First-principles data

Calculations on the (Sn_Si + V_O) complex in α-quartz SiO₂ in P3₂21, #154 (charge -1, spin 1/2, about C1 symmetry, nucleus: O with 1 Si at 1.57 Å and 1 Sn at 2.04 Å, 2.04 Å from the atom with the most spin) with PBEsol on HSE06 geometries yield an isotropic hyperfine parameter a for ¹⁷O of -115 MHz, a ¹⁷O anisotropic hfi parameter (A∥ − a)/2 of -14.0 MHz, an electric quadrupole interaction constant eQV_zz/h of O-17 of -3.96 MHz and an atomic spin population (Voronoi partitioning) of 0.104 electrons.